First-principles data

LDA run on Ti-Rh-In compound TiRh2In in P4/mmm, tetragonal finished: formation energy from the elements = -0.68 eV atom⁻¹
N12 run on In4AsN2P in Cm, monoclinic finished: formation energy from the elements = 0.19 eV atom⁻¹
LDA run on Ni-Au-Bi compound Ni3Au2Bi in P-6m2, hexagonal (remark: doubtful: it includes the strain energy of another functional's geometry) finished: formation energy from the elements = 0.11 eV atom⁻¹
r²SCAN run on cesium aluminum sulfide CsAlS2 in Ama2, orthorhombic finished: formation energy from the elements = -1.55 eV atom⁻¹
WC run on thallium rhodium fluoride TlRhF6 in R-3, rhombohedral finished: formation energy from the elements = -1.61 eV atom⁻¹
r²SCAN run on barium scandium arsenide BaSc2As2 in I4/mmm, tetragonal finished: formation energy from the elements = -1.27 eV atom⁻¹
r2SCAN+D3(BJ) run on Cu2SbPS8 in C2, monoclinic finished: formation energy from the elements = -0.17 eV atom⁻¹
PET-MAD-S 1.6+D3(BJ) (machine-learned potential) run on As4Se4Br3Cl in Cm, monoclinic finished: formation energy from the elements = -0.40 eV atom⁻¹
LDA run on cesium silver gold telluride Cs2AgAuTe2 in P-6m2, hexagonal finished: formation energy from the elements = -0.66 eV atom⁻¹
r²SCAN run on Ca2H2O2ClBr in P3m1, trigonal finished: formation energy from the elements = -2.29 eV atom⁻¹
r2SCAN+D3(BJ) run on Ta2VSi2Ge in Cmmm, orthorhombic finished: formation energy from the elements = -0.20 eV atom⁻¹
MACE-MPA-0 (machine-learned potential) run on calcium aluminum carbide Ca6Al2C in C2/m, monoclinic finished: formation energy from the elements = -0.02 eV atom⁻¹